DFT results

Si-H cleavage reaction between the HF2⁻ anion and the native oxide layer on Si in aqueous media (cluster model: Si(OSiH3)2(SiH3)-H), 3 additional explicit water molecules, 1 M etchant, associative mechanism by ωB97M-V/C-PCM//B3LYP-D4 (remark: this method missed its lab check; a lower path may exist) → ΔG‡ at 25 °C (maximum rise in G from the reactants or any prior minimum) 104.9 kJ mol⁻¹, decadic logarithm of the Eyring–Polanyi rate per bond in s⁻¹ at 25 °C with etchant at 1 mol dm⁻³ -5.6
Si-O bond-breaking step in wet etching of low-k SiCOH (modeled by the Si(OSiH3)2(CH3)-OSiH3 cluster) by HCl in water, microsolvated by 3 additional H2O, c(preassociated etchant) = 1 mol/L, competing associative path, not the lowest path found by PBE0-D3(BJ)/SMD//B3LYP-D4 (remark: this method missed its lab check) → ΔG‡ at 25 °C (maximum rise in G from the reactants or any prior minimum) 97.1 kJ mol⁻¹
water attack facilitated by NH3(aq) on the SiN_x model cluster Si(NH2)3-NH2 with rupture of the Si–N bond, 3 additional explicit waters, etchant concentration 1 mol/L, associative mechanism, alternative to the lowest-energy path located by ωB97M-V/SMD//B3LYP-D4 (remark: this method missed its lab check; ωB97M-V's Si-N barriers are far below those from measured etch rates) → ΔG‡ at 25 °C (maximum rise in G from the reactants or any prior minimum) 70.6 kJ mol⁻¹
Ge–Si bond cleavage in Ge(SiH3)F2-SiH3 (a cluster model of SiGe) by F⁻ in aqueous solution, 3 additional explicit waters, etchant concentration 1 mol/L, associative mechanism, alternative to the lowest-energy path located by r²SCAN-D4/SMD//B3LYP-D4 (remark: this method missed its lab check; rough, as a constrained structure stands in for a saddle; ωB97M-V's barriers for Ge and SiGe are far above those from measured etch rates) → ΔG‡ at 25 °C (maximum rise in G from the reactants or any prior minimum) 133.5 kJ mol⁻¹